First-principles data

* (11-20)-oriented trigonal SnAuNiSb surface (P3m1), 4.1 Å thin film: DFT-HSE06 (remark: doubtful: it includes the strain energy of another functional's geometry) E_surf 0.75 J/m^2
* Pd2AuBi4 (R-3m), (10-11) surface, 7.8 Å film: DFT-r2SCAN E_surf 0.44 J/m^2
* (1 0 0)-oriented tetragonal MgCs2Cl4 surface (I4/mmm), 12.6 Å thin film: LAK (remark: doubtful: it includes the strain energy of another functional's geometry) E_surf 0.26 J/m^2
* (0 0 1)-oriented tetragonal NiPd2 surface (I4/mmm), 5.4 Å thin film: WC (remark: doubtful: it includes the strain energy of another functional's geometry) E_surf 1.77 J/m^2
* (1 1 0)-oriented tetragonal Pd2RhV2 surface (I4/mmm), 7.6 Å thin film: DFT-r2SCAN E_surf 2.40 J/m^2
* (11-20)-oriented hexagonal AlAgZr surface (P6_3/mmc), 9.1 Å thin film: DFT-r2SCAN E_surf 1.63 J/m^2
* (1 0 0)-oriented tetragonal SnCd2GeP4 surface (I-4), 14.5 Å thin film: DFT-r2SCAN E_surf 0.80 J/m^2
* (1 0 0)-oriented orthorhombic CoPS surface (Pmn2_1), 13.4 Å thin film: DFT-r2SCAN E_surf 1.71 J/m^2
* (0 1 0)-oriented orthorhombic AlZn2Au2 surface (Cmc2_1), 13.7 Å thin film: DFT-HSE06 (remark: doubtful: it includes the strain energy of another functional's geometry) E_surf 1.15 J/m^2
* (0 0 1)-oriented monoclinic AgAu5Pd6 surface (P2/m), 20.6 Å thin film: EAM (force field) E_surf 1.26 J/m^2
* (11-20)-oriented rhombohedral ZnCdMg2Te4 surface (R3m), 9.0 Å thin film: MACE-MPA-0 (machine-learned potential) E_surf 0.23 J/m^2
* (11-20)-oriented trigonal ZnHgMg2S4 surface (P3m1), 9.9 Å thin film: PET-MAD-S 1.6+D3(BJ) (machine-learned potential) E_surf 0.60 J/m^2
* (1 0 0)-oriented orthorhombic Rb4CsBr5 surface (Immm), 9.8 Å thin film: DFT-PBEsol E_surf 0.20 J/m^2
* (1 0 0)-oriented tetragonal HgCdS2 surface (P-4m2), 10.4 Å thin film: Stillinger-Weber (force field) E_surf 0.79 J/m^2
* (11-20)-oriented hexagonal PtSrSb surface (P-6m2), 9.0 Å thin film: r²SCAN+SOC (remark: doubtful: it includes the strain energy of another functional's geometry) E_surf 0.92 J/m^2
* (1 0 0)-oriented monoclinic InAg4Au surface (C2/m), 17.3 Å thin film: DFT-r2SCAN E_surf 0.94 J/m^2
* (1 0 0)-oriented tetragonal Fr2AsOF5 surface (I4mm), 9.5 Å thin film: SCAN (remark: doubtful: it includes the strain energy of another functional's geometry) E_surf 0.16 J/m^2
* Hf4In2BN (P-3m1), (10-10) surface, 14.4 Å film: PET-MAD-S 1.6 (machine-learned potential) E_surf 2.35 J/m^2
* (10-10)-oriented hexagonal Rh3HfGe2 surface (P6_3/mmc), 11.0 Å thin film: r²SCAN+SOC (remark: doubtful: it includes the strain energy of another functional's geometry) E_surf 1.91 J/m^2
* (11-20)-oriented rhombohedral SnPdSe2 surface (R-3m), 7.9 Å thin film: DFT-PBEsol E_surf 0.56 J/m^2
* (1 0 0)-oriented orthorhombic Pd3Te2 surface (Cmcm), 5.8 Å thin film: DFT-r2SCAN E_surf 0.59 J/m^2
* (0 1 0)-oriented orthorhombic FeReP surface (Pnma), 7.5 Å thin film: PET-OMat-S (machine-learned potential) E_surf 2.66 J/m^2
* PbO2 (C2/m), (100) surface, 7.8 Å film: MACE-MPA-0 (machine-learned potential) E_surf 0.57 J/m^2
* (0 0 1)-oriented tetragonal AlCo8 surface (I4/mmm), 7.0 Å thin film: DFT-HSE06 (remark: doubtful: it includes the strain energy of another functional's geometry) E_surf 1.75 J/m^2
* HfZr4C5 (I4/mmm), (110) surface, 7.0 Å film: DFT-PBEsol E_surf 1.88 J/m^2
* (11-20)-oriented rhombohedral LaCaPTe surface (R3m), 15.1 Å thin film: SevenNet-0 (machine-learned potential) E_surf 0.80 J/m^2
* (1 0 0)-oriented zircon VLuO4 surface, 7.0 Å thin film: MACE-MPA-0 (machine-learned potential) E_surf 0.67 J/m^2
* (1 0 0)-oriented tetragonal ZnHg2CdS4 surface (I-42m), 8.6 Å thin film: DFT-HSE06 E_surf 0.67 J/m^2
* (1 0 0)-oriented tetragonal SnCuAg2Te4 surface (I-42m), 6.1 Å thin film: BEEF-vdW (remark: doubtful: it includes the strain energy of another functional's geometry) E_surf 0.42 J/m^2
* (0 0 1)-oriented tetragonal W2Ti surface (I4/mmm), 14.2 Å thin film: DFT-HSE06 (remark: doubtful: it includes the strain energy of another functional's geometry) E_surf 4.72 J/m^2
* YSc3Ni4 (R-3m), (10-10) surface, 3.8 Å film: DFT-r2SCAN E_surf 1.47 J/m^2
* (11-20)-oriented rhombohedral Sn2InAu surface (R3m), 4.3 Å thin film: DFT-r2SCAN E_surf 0.55 J/m^2